Calculations on Hg replacing Si in zinc-blende Si0.5Ge0.5 in F-43m (ordered-alloy cell, N↑ − N↓ equivalent to 1 μB with defect charge -1 and 0 μB with defect charge -2) with HISS (remark: such barriers missed their lab check, and real ones can be far lower) yield a classical e⁻ capture barrier (CCD curve crossing, q_initial = -1) of 0.24 eV, a Marcus barrier height for electron trapping at the defect with charge -1 of 0.28 eV and a Marcus hole-capture barrier, q = -2 of 0.60 eV.
With r2SCAN on r2SCAN+rVV10 geometries, we obtain for a surface In atom (bonded to 5 O, and to O of the adsorbate; 1.7 Å below the adsorbate-free surface's top heavy atom; one of 3 alike) beside the adsorbed product of the step OH* + MeSO3H → O3SMe* + H2O on hydroxylated bixbyite In2O3(111) surface with 3.4 bridging OH groups per nm² (coverage 0.56 × 10¹⁴ cm⁻²) (remark: the product may have lower forms) a Bader atomic charge q(In) in the electronic ground state of 1.94 e, an In Bader charge (core-hole state, incl. hole charge) of 2.37 e and an initial-state ΔBE(In 3d5/2) range across like atoms (max − min) of 0.31 eV.